crystal, symmetry, system, method, result
MgIn2N2, No. 194, "neutral N-site vacancy, N-rich", DFT-r2SCAN, formation energy 0.88 eV
MnFeAl12, No. 38, neutral Mn-site vacancy, DFT-r2SCAN, total magnetic moment difference (cell with one vacancy minus perfect cell) 0.95 μB